Calculated properties

We ran SevenNet-l3i5 (machine-learned potential) on Ge₃Pb₂Sn₃ [No. 5] (remark: doubtful: the cell and its end members may not have kept one structure) and found that its ΔE_mix vs. Fmm2 Ge₃Sn₅ and Fmm2 Ge₃Pb₅ is 21.05 meV atom⁻¹.